With rev-vdW-DF2, we obtain for the SiH3 adsorbate on the silicon-terminated (10-12) face of TaSi2 already covered by 11.8 additional silicon atoms per square nanometer (A = 1.53 nm²) a shortest bond from adsorbate Si to surface Si of 2.34 angstrom and an intra-adsorbate Si–H bond length of 1.49 angstrom.

With DFT-r2SCAN, we obtain for cubic BeTe (space group F-43m) (under (111)[11-2] shear, all other stress components relaxed) a strain energy at 42% shear strain of 279.9 meV per atom and a strain energy at 45.5% shear strain of 315.4 meV per atom.

With RPBE//rev-vdW-DF2, we obtain for the reaction TiCpCl3* → Ti(cyclo[CCHCHCHCH])Cl3* + H* on Al-terminated γ-TiAl(110) precovered with 5.8 C2H5 per nm² (A = 1.37 nm²) (remark: the surface itself rearranges; may include a further rebuilding of the surface; the reactant is unbound in this method, so this means little) an energy barrier for the surface reaction from the adsorbed initial state of 4.41 eV.

Calculations on an N atom (bonded to 3 H, and to Pt of the surface) of intact adsorbed NH3 on uncovered (111) face of platinum (0.94 nm⁻² coverage) with r2SCAN on r2SCAN+rVV10 geometries yield an atoms-in-molecules (AIM) charge on N in the ground state of -1.14 e, a Bader charge of N with the core hole (hole charge included) of -1.29 e and an adsorbate's uptake of Bader electrons in response to core ionisation (overstates the charge transfer) of 0.48.

Calculations on a N_O-C_O pair in monoclinic ZrO2 (charge state +1, 3-fold coordinated O site, C1 symmetry) with PBEsol at r2SCAN's lattice yield a C–N bond length at the defect of 1.279 angstrom.

With DFT-r2SCAN, we obtain for a V_Y-O_i pair in cubic Al2Y (space group Fd-3m) a relaxation volume V_rel calculated with a supercell of 192 lattice sites of 0.5 Å³, a minimum interatomic distance between the defect atom and Al of 1.85 angstrom, an O–vacancy-centre distance of 1.97 angstrom and a Bader charge of the O defect atom of -1.72 e.

With r2SCAN+rVV10, we obtain for the ligand transfer F* + SiCl2(CH3)2 → Cl* + SiFCl(CH3)2, which hands Cl to a top Zn atom (originally bonded to 5 F) on ZnF2(110) surface (cell area 1.65 nm²) (remark: this method missed its lab check on barriers; a more strongly bound state lies off this path) an overall activation barrier including product desorption (maximum energy increase from any state to a subsequent one) of 0.89 eV.

Calculations on the reaction HfCp(NH)Cl3* → Hf(HCl)CpNCl2* on Hf/N-terminated HfN(100) with rev-vdW-DF2 (remark: this method missed its lab check; probably too high; no saddle, and the path may rise further) yield an energy of the highest point on the proposed path relative to the adsorbed reactant of 3.11 eV.

With DFT-r2SCAN, we obtain for an O atom (bonded to 3 Ga; 2.57 Å from the defect) at an O vacancy holding one H (charge -1; as H on metal; the missing O was bonded to 3 Ga; nearest metals Ga at 1.7 Å, Ga at 1.8 Å, Ga at 2.2 Å, In at 3.2 Å and Ga at 3.4 Å) in amorphous InGaO_x (In/Ga = 1/5) (remark: not checked against measurements; a learned potential made the glass; metals trap two of the electrons, and in HSE06 such forms are almost never as stable as charge +1; without the cell's charged background, about 0.2 eV higher per unit of positive charge; with the core hole its sign may differ) an O 1s XPS binding energy shift (initial-state approximation) referenced to the mean of all O sites in the defect-free film of 0.14 eV and an O 1s binding energy shift in the initial-state approximation, relative to the same atom without the defect of -0.01 eV.

Calculations on a Zn_Si center in 3C-SiC (3C polytype, charge 0, spin 1, about C3v symmetry, nucleus: Si with 4 C at 1.84 to 1.90 Å, 3.74 Å from the atom with the most spin, mean of 3 alike) with r2SCAN on HSE06 geometries yield a net unpaired spin inside the atomic Voronoi polyhedron of 0.005 electrons.

With r2SCAN+rVV10, we obtain for the reaction Sb(CH3)3(g) → Sb(CH3)2* + CH3* (dissociative adsorption; Sb(CH3)2 goes to the P atom and CH3 to the In atom) at two top atoms that face each other across a trough (bare In and bare P) on clean InP(110) (1.47 nm² cell) (remark: its k-points omit Γ, so the gap may be too wide) an energy of the slab's highest occupied state with respect to vacuum prior to reaction of -5.61 eV and a slab LUMO energy relative to vacuum before the reaction step of -3.66 eV.

With r2SCAN ΔSCF on r2SCAN+rVV10 geometries, we obtain for a surface O atom (bonded to H and Si, and to Hf of the adsorbate; donating an H bond to O; 2.8 Å below the adsorbate-free surface's top heavy atom; one of 2 alike) beside intact adsorbed HfCl4 on amorphous SiO2 bearing 2.1 trimethylsiloxy (OSiMe3) groups and 2.1 OH per nm² (0.69 nm⁻² coverage) (remark: its lab check passed, but had no case like this; one small patch, and a learned potential made the glass; the surface is metastable, as it has a lower form) a binding energy Eb of the oxygen 1s level with respect to the vacuum level of the surface without adsorbates (calibrated to one measured line) of 538.21 eV, an O 1s core-level shift with respect to the substrate line of 0.63 eV, an initial-state part of BE(O 1s) − BE(substrate O 1s) of 0.52 eV and a final-state (screening) contribution to the O 1s binding energy shift from the substrate line of 0.11 eV.

With r2SCAN with HSE06 band edges, we obtain for an Ir_Ga center in monoclinic GaAl7N8 (space group Cm) (alloy with an ordered atomic arrangement) (remark: a charge may not be stable) a minimum stable charge state of -3 e.

Calculations on the O atom (of those within 4 Å) whose 1s level changes most at interstitial H (charge -1) in amorphous multicomponent oxide with In, Ga and Zn cations in a mole ratio of 1:4:1 with HSE06 ΔSCF on r2SCAN geometries (remark: not checked against measurements; a learned potential made the glass; without the cell's charged background, about 0.2 eV higher per unit of positive charge; some sites include a lasting rearrangement of the glass; most sites probably have a lower form) yield an O 1s XPS binding-energy shift from the element's mean in the defect-free film (32-site average) of -0.43 eV, an O 1s core-level shift (CLS) from the mean O 1s BE of the defect-free film, minimum across 32 sites of -1.14 eV, a XPS binding-energy shift of O 1s from the oxygen average in the defect-free film (highest value among 32 sites) of 0.44 eV, an O 1s core-level shift (CLS) from the mean O 1s binding energy of the defect-free film, averaged over the 6 sites with 2 Ga and 1 Zn nearest neighbours of -0.57 eV, a mean O 1s core-level binding-energy shift over the 4 sites bonded to 3 Ga (relative to the O mean in the defect-free film) of -0.04 eV and an O 1s core-level shift (CLS) from the mean O 1s binding energy of the defect-free film, averaged over the 3 sites with 2 In and 1 Ga nearest neighbours of -0.48 eV.

Calculations on the formation of GeCl3 and GeH3Cl from GeCl4 and GeH3 via gas-phase abstraction with CCSD(T)//ωB97X-D3(BJ) (remark: the same calculation in ωB97M-V missed its lab check on activation energies; its basis overbinds saddles with such heavy atoms, so the barrier is probably too low) yield an enthalpy barrier at 298 K with respect to the free reactants on the doublet potential energy surface of 37.0 kJ mol⁻¹.

With r2SCAN + one-dimensional multiphonon theory with HSE06 coupling, we obtain for a N_i center in HfZrO4 (space group Pc) (net magnetization 0 μB (q = +1), 1 μB (q = 0)) (remark: one vibration describes it poorly; from an extrapolated curve; other routes probably dominate; such values missed their lab check badly, and real capture can be far faster) an electron trapping cross-section at room temperature, direct multiphonon mechanism, trap charge +1 before capture of 8.3e-16 cm².

Calculations on the etch step HF(g) → F (on 1 Ru) + H (on 3 Ru) (HF breaking its H-F bond) on (10-10)-oriented ruthenium with a clean surface (cell area 0.92 nm²) with transition-state theory on r2SCAN+rVV10 (remark: not checked against measurements; r2SCAN+rVV10's magnetism here may be an artefact) yield a log10(k/s⁻¹) from the adsorbed state at 25 °C of 9.6, a log10(k/s⁻¹) from the adsorbed state at 250 °C of 10.7 and a log10(k/s⁻¹) from the adsorbed state at 600 °C of 11.3.

With DFT-PBEsol, we obtain for a 6-atom Mn cluster on θ-TaN(0001), with a full layer of NH in the places of the next N (lowest heaped or upright form) (remark: its magnetic state differs between methods; an idealized termination) a d_min(Mn-Mn) in the cluster of 2.25 angstrom, a closest contact with a surface N atom of 1.92 angstrom, a net Bader charge of the cluster of 1.76 e, a μ_spin(cluster), Hirshfeld of 1.4 μB and an E_adh (vs. isolated cluster at its as-adsorbed geometry, positive if bound) of 6.73 eV.

With r2SCAN+rVV10, we obtain for the band of the Ge-Si stretch of SiH bonded to two Cl and Ge (one mode per cell) at the reacting site after the step SiH2Cl2(g) → SiHCl2* + H* (at the two atoms of one dimer (bare Ge and bare Ge)) on bare silicon (001) surface with a 2×1 reconstruction (simulation cell of 2.4 nm²) (remark: the product may have lower forms) a harmonic frequency of 354 1/cm and an ω_harm (D in place of H) of 341 1/cm.

With DFT-r2SCAN, we obtain for a Ga atom (bonded to 4 O; 3.87 Å from the defect) at an O vacancy (charge +2; the missing O was bonded to 1 In, 1 Ga and 1 Zn; nearest metals In at 2.1 Å, Ga at 2.4 Å, Zn at 2.7 Å, Ga at 3.6 Å and Ga at 3.7 Å) in amorphous InGaZnO4 cooled from the melt at 3 K/ps (remark: such values missed their lab check; a learned potential made the glass; includes a lasting rearrangement of the glass; the sign means little, as η is near 1) a ⁷¹Ga quadrupolar coupling constant C_Q of -13.6 MHz and a quadrupolar asymmetry of 0.92.

With LAK on r2SCAN geometries, we obtain for a Zn atom (bonded to 4 O; 3.33 Å from the defect) at an O vacancy (charge 0; the missing O was bonded to 2 In and 2 Zn; nearest metals In at 1.5 Å, Zn at 2.0 Å, In at 2.5 Å, Zn at 2.5 Å and Zn at 3.3 Å) in amorphous InZnO_x (In/Zn = 1/5) (remark: such values missed their lab check; a learned potential made the glass; includes a lasting rearrangement of the glass) a C_Q (e²qQ/h) of ⁶⁷Zn of 20.8 MHz.

With rev-vdW-DF2, we obtain for a 3-layer stack of BN in Ab Bc Ca stacking (stacking written from the bottom layer up, anion sites capitalized) (remark: not checked against measurements; this method probably binds layers somewhat too strongly) an interlayer binding energy per interface of 20.81 meV/Å².

Calculations on an In atom (bonded to 5 O; 3.13 Å from the defect) at an O vacancy (charge 0; the missing O was bonded to 1 In, 1 Ga and 1 Zn; nearest metals Zn at 1.5 Å, Ga at 1.7 Å, In at 2.5 Å, In at 3.1 Å and Ga at 3.4 Å) in amorphous multicomponent oxide with In, Ga and Zn cations in a mole ratio of 3:2:1 with DFT-r2SCAN (remark: not checked against measurements; a learned potential made the glass; with the core hole its sign may differ) yield an In 1s XPS binding energy shift (initial-state approximation) referenced to the mean of all In sites in the defect-free film of 0.46 eV and an In 1s binding energy shift in the initial-state approximation, relative to the same atom without the defect of 0.03 eV.

Calculations on Zn+Ge co-substituted rocksalt GaN (cation-site fractions: 25% Zn, 25% Ge) (no applied stress, one SQS realization with cell contents Ga24Zn12Ge12N48) with HSE06 on r2SCAN+rVV10 geometries (remark: not checked against measurements) yield a VBM position with the wurtzite VBM as zero, anion-aligned of -0.36 eV and a CBO with respect to the wurtzite phase (anion-aligned, positive if higher than in wurtzite) of -0.78 eV.

With PBEsol on rescaled r2SCAN geometries, we obtain for one Cl atom captured by the Si monovacancy in orthorhombic RhSi (space group Pnma) (Cl with 6 Rh and 2 Si neighbors, incl. vacancy formation, μ_Cl from HCl with H2 released, μ_Si from pure Si) (remark: not checked against measurements) an energy of solution ΔE_sol (ZPE not included) of 4.07 eV and an impurity solution energy after r2SCAN zero-point correction of 4.06 eV.

With DFT-r2SCAN, we obtain for a V_Ga-O_As pair in zinc blende GaAs (net magnetization 1 μB (q = -1), 0 μB (q = -2)) (remark: such barriers missed their lab check, and real ones can be far lower) a classical barrier for electron capture at charge state -1 (configuration-coordinate diagram) of 0.34 eV, a Marcus-theory energy barrier to electron capture, initial charge -1 of 0.59 eV and a Marcus activation energy for hole capture by the defect in charge state -2 of 0.15 eV.

Calculations on substitutional Nb at the Rh site of the Σ5 (310)[001] symmetric tilt grain boundary in CsCl-type RhAl (area per solute atom of 0.84 nm²) with RPBE (remark: not checked against measurements) yield a minimum segregation energy over all sites, relative to a substitutional site in bulk RhAl (negative if bound) of -1.58 eV.

Calculations on a surface Hf atom (bonded to 5 O and F, and to O of the adsorbate; 3.3 Å below the adsorbate-free surface's top heavy atom) beside reacted HCOOH (split into CHO2 (on Hf) and H (on O)) on amorphous HfO2 with a surface fluorine density of 6.7 nm⁻² (0.84 nm⁻² coverage) with HSE06 ΔSCF on r2SCAN+rVV10 geometries (remark: its lab check passed, but had no case like this; one small patch, and a learned potential made the glass; the surface is metastable, as it has a lower form; other products may be lower; less sure for a transition metal in a compound) yield a Hf 4f7/2 core-level shift with respect to the substrate line of 0.67 eV.

Calculations on a two-layer HfSSe on ZrS2 heterostructure in the AbC CaB stacking, with Se-Hf-S sequence from the bottom in the top layer (stacking written from the bottom layer up, anion sites capitalized, lattice mismatch fully accommodated by strain) with rev-vdW-DF2 (remark: not checked against measurements) yield an electrostatic potential difference (vacuum above minus vacuum below) of 92.9 mV.

With rev-vdW-DF2, we obtain for the band of the Hf-N stretch of NH2 bonded to Hf (the lower in wavenumber of 2 such; one mode per cell) at the reacting site before the step N-HfCl(NH2)2* + NH3 → N-Hf(NH2)3* + HCl (earlier: HfCl4 binds at N-H and loses Cl as HCl, then NH3 replaces the grafted group's Cl with NH2, releasing HCl (twice)) on NH2/NH-terminated β-Si3N4(0001) (6.0 NH2 nm⁻², 6.0 NH nm⁻²) (simulation cell of 1.5 nm²) an average length of the stretching bonds of 2.146 angstrom.

With RPBE//rev-vdW-DF2, we obtain for the reaction MoBr2* + H* → MoBr* + HBr* on Mo/Si-terminated tetragonal MoSi2(110) (remark: this method puts whole depositions too far uphill) a ΔE_rxn (species adsorbed separately) of 1.52 eV.

With rev-vdW-DF2, we obtain for the reaction Ru(Cp)* → Ru* + (Cp)* on Al-terminated RuAl(100) precovered with 7.4 Al per nm² (A = 1.07 nm²) (remark: DFT didn't follow the whole path) a dTS(Ru-C), breaking bond of 3.10 angstrom, a magnitude of the TS imaginary frequency with the slab atoms held fixed of 49 1/cm, a Q_ads^TS (Bader, net) of -3.40 e and a ZPE difference between transition state and initial state of -0.07 eV.